Simulation summary

Y3WO7 (C2221, #20) / HSE06 with spin-orbit coupling where it matters, at 300 K (remark: without spin-orbit coupling) / density-of-states mass of the electrons in HSE06: 0.65 mₑ
BaSn2O5 (Cmce) / HSE06 with spin-orbit coupling where it matters, at 300 K / density-of-states mass of the electrons in HSE06: 0.30 mₑ
Ga8O5(BO4)(BO3)3 (Cm) / HSE06 with spin-orbit coupling where it matters, at 300 K / density-of-states mass of the electrons in HSE06: 0.43 mₑ
Mg2GeSiN4 (Pmn21, #31) / HSE06 with spin-orbit coupling where it matters, at 300 K / density-of-states mass of the electrons in HSE06: 0.32 mₑ
Ho3GaO6 (Cmc21, #36) / HSE06 with spin-orbit coupling where it matters, at 300 K (remark: without spin-orbit coupling) / density-of-states mass of the electrons in HSE06: 0.43 mₑ
ordered Ga0.5Al0.5Sb (R3m, #160), carriers: electrons / HSE06 with spin-orbit coupling where it matters, at 300 K / density-of-states mass of the electrons in HSE06: 0.08 mₑ
Sc2TiO5 (Cmc21, #36) / HSE06 with spin-orbit coupling where it matters, at 300 K / density-of-states mass of the electrons in HSE06: 6.47 mₑ
Bi3NbO7 (C2221) / HSE06 with spin-orbit coupling where it matters, at 300 K / density-of-states mass of the electrons in HSE06: 0.73 mₑ
MgO (Pm-3m) / HSE06 with spin-orbit coupling where it matters, at 300 K / density-of-states mass of the electrons in HSE06: 0.30 mₑ
Mg2TeO5 (C2/c, #15) / HSE06 with spin-orbit coupling where it matters, at 300 K / density-of-states mass of the electrons in HSE06: 0.45 mₑ
PbTi3O7 (P21/m, #11) / HSE06 with spin-orbit coupling where it matters, at 300 K / density-of-states mass of the electrons in HSE06: 4.81 mₑ
Ba3Hf2O7 (I4/mmm) / HSE06 with spin-orbit coupling where it matters, at 300 K / density-of-states mass of the electrons in HSE06: 0.99 mₑ
ordered Sc0.5Ga0.5N (Pmc21, #26) / HSE06 with spin-orbit coupling where it matters, at 300 K / density-of-states mass of the electrons in HSE06: 0.33 mₑ
Sn2Ge2O7 (P-1, #2) / HSE06 with spin-orbit coupling where it matters, at 300 K / density-of-states mass of the electrons in HSE06: 1.67 mₑ
Ba2InTaO6 (Fm-3m) / HSE06 with spin-orbit coupling where it matters, at 300 K / density-of-states mass of the electrons in HSE06: 5.73 mₑ
orthorhombic BeSiN2 / HSE06 with spin-orbit coupling where it matters, at 300 K / density-of-states mass of the electrons in HSE06: 0.75 mₑ